The reaction Si-O + CH3OH → Si-OCH3 + H-O of one molecule with one Si-O bond in amorphous SiO2 with one OH group to six Si (modelled as Si36O75H6) (at one 1.62 Å bond picked as typical, with the attacked Si bonded to 4 O, and the leaving O to 2 Si at an angle of 128° to the bond, in the product) was studied in r2SCAN+rVV10 (remark: the glass is a bond-switching model), where its internuclear distance r between the attacked silicon and the leaving oxygen equals 3.12 Å, its distance from the molecule-derived O to the attacked Si site equals 1.62 Å, its distance between the attacking molecule's oxygen and the transferring hydrogen equals 3.58 Å and its O···H distance (leaving atom to transferred atom) equals 0.97 Å.

Within DFT (r2SCAN), In_Ga at the P core of the 30° Shockley partial dislocation in gallium monophosphide (GaP) [F-43m, cubic] (Burgers vector 1/6⟨112⟩, line along ⟨110⟩, glide plane (111), core structure: glide set, with its core atoms paired along the line, one defect per 15.4 Å of line) (remark: this method missed its lab check in Si) is found to have a dislocation binding energy of the defect with charge 0, positive if attractive of 0.26 eV.

Within r2SCAN molecular dynamics, the recoil ejection of HfF from the surface of restructured form of amorphous HfO<sub>2</sub> with F (kick along the outward normal to the group HfF as a whole, which has 2 Hf-O and 3 Hf-F bonds to the surface and whose Hf lies 1.90 Å below the highest atom, 1.19 nm² cell at 0 K, one trajectory after a recoil of 17.19 eV, the departing fragment being the kicked atoms with any ligands that hung on them, less any that have broken away) (remark: a learned potential made the glass) is found to have a drag-back force on the escaping fragment at 14.19 fs of 5.96 eV/Å, a drag-back force on the escaping fragment at 26.34 fs of 8.30 eV/Å, a drag-back force on the escaping fragment at 42.59 fs of 8.88 eV/Å, a drag-back force on the escaping fragment at 65.9 fs of 4.51 eV/Å, a drag-back force on the escaping fragment at 94.03 fs of 2.34 eV/Å and a drag-back force on the escaping fragment at 129.9 fs of 1.78 eV/Å.

Within hybrid DFT (HSE06), vanadium on Ti's site in free-standing monolayer TiS3 (remark: such values missed their lab check) is found to have an acceptor ionization energy (0/-) of 1.20 eV, a (0/-) thermodynamic transition level below the conduction band edge of -0.11 eV and a (0/-1) charge transition level relative to the vacuum level of -4.56 eV.

Ge on Y's site next to a vacancy of O in cubic Y2O3 [Ia-3] (charge 0, spin 1/2, on the Y site with 6 O at a mean 2.28 Å, about C1 symmetry, nucleus: Y with 5 O at 2.21 to 2.30 Å, 3.79 Å from the atom with the most spin) was studied in hybrid DFT (HSE06) (remark: this charge is never the stable one; the isotropic part lacks core polarization), where its isotropic HFCC of ⁸⁹Y equals -54.4 MHz and its Y-89 axial HFCC b (A∥ = a<sub>iso</sub> + 2b) equals -4.91 MHz.

Within DFT (PBEsol), the band of the symmetric Hf-Cl stretch of Cl bonded to Hf (mixed with the antisymmetric In-O stretch of OH bonded to three In; one mode per cell) at the reacting site after the step O-H* + HfCl4 → O-HfCl3* + HCl on In<sub>2</sub>O<sub>3</sub>(111) (bixbyite, hydroxylated, 3.4 bridging OH/nm²) (1.8 nm² cell) (remark: such values missed their lab check in r2SCAN+rVV10; the product may have lower forms; less sure, as it couples to atoms that were held) is found to have a ν̃_harm of 325 1/cm.

An O atom (of a hydroxyl; neighbours Zn at 2.00 Å (which has 3 O), In at 2.14 Å (5 O); H at 0.963 Å; 0.96 Å from the defect) at interstitial H (charge -1; as a hydroxyl; nearest metals Zn at 2.6 Å, In at 2.7 Å, Ga at 3.4 Å, Ga at 3.5 Å and Zn at 3.6 Å) in low-density amorphous structure of InGaZnO<sub>4</sub> at 5.24 grams per cubic centimetre was studied in DFT (r2SCAN) (remark: such values missed their lab check; a learned potential made the glass; metals trap two of the electrons, and in HSE06 such forms are almost never as stable as charge +1; includes a lasting rearrangement of the glass), where its ¹⁷O QCC (C_Q) equals -6.91 MHz and its EFG asymmetry parameter η equals 0.68.

Within DFT (r2SCAN), (Y, H)-codoped Pbcn HfO<sub>2</sub> with 3.12% of the cations replaced by Y and 1.56% of the anions by H (stress-free, one quasi-random Hf31YO63H cell) (remark: not checked against measurements) is found to have a shortest lattice parameter of the pseudocubic cell of 4.920 Å, a second-longest pseudocubic lattice parameter of 5.225 Å and a largest pseudocubic lattice parameter of 5.732 Å.

Within DFT (r2SCAN), Mg on Sc's site next to interstitial H in cubic Sc2O3 [Ia-3] (charge 0, on the Sc site with 6 O at 2.08 to 2.16 Å) (remark: such values missed their lab check, which had only other elements) is found to have a mean initial-state Sc 2p binding energy shift from the pristine crystal for 2 atoms at 3.2 Å from the defect centre, 3rd highest in value of 3 inequivalent sets there of 0.01 eV, an initial-state chemical shift of the scandium 2p binding energy with respect to the defect-free host, averaged over 2 atoms 3.2 Å from the defect centre (2nd of 3 environments at that distance in descending order of value) of 0.08 eV, an initial-state Sc 2p core-level binding-energy shift relative to the perfect crystal (single atom 3.2 Å from the defect center, highest value among 3 inequivalent sites at that distance) of 0.21 eV and an initial-state Sc 2p core-level binding-energy shift relative to the perfect crystal, averaged over 2 atoms 3.9 Å from the defect center of -0.15 eV.

Within ωB97M-V//ωB97X-D3(BJ), the reactant complex of the gas-phase ligand exchange Cu(dmap)2 + AlCl3 → Cu(dmap)Cl + Al(dmap)Cl2 (doublet; dmap: 1-dimethylamino-2-propoxide) (remark: not checked against measurements) is found to have a relative enthalpy ΔH at 298 K (isolated reactants taken as zero) of -252.6 kJ mol⁻¹.

A C atom (in C4F5; bonded to F and 2 C, and to Ga of the surface) of reacted hexafluorobutadiene (split into F (on Ga) and C4F5 (on Ga and O)) on bare β-Ga<sub>2</sub>O<sub>3</sub> (010) surface (coverage 0.73 per nm²) was studied in HSE06 ΔSCF on r2SCAN+rVV10 geometries (remark: not checked against measurements; the surface is metastable, as it has a lower form; other products may be lower), where its C 1s BE shift referenced to C bonded to 2 C and F in gas-phase C<sub>4</sub>F<sub>6</sub> equals -1.66 eV.

Within DFT (LDA), an AbC–BccB-stacked parallel van der Waals heterobilayer of GaSe-type AlSe on HfSe<sub>2</sub> (sites lettered from the bottom, anions in capitals, strained to a common lattice) (remark: not checked against measurements) is found to have a calculated band gap E<sub>g</sub> of 0.3 eV.